Compound	Space group	System	Method	Electron affinity [eV]
monoclinic ordered Sn0.25Ge0.75(1 0 0)	No. 5	10.4 Å film with H-terminated surfaces	DFT (LDA)	3.84
hexagonal LiBa2CuP2 (lithium barium copper phosphide)	No. 187	(11-20) surface, 4.3 Å thick layer	hybrid DFT (HSE06)	1.46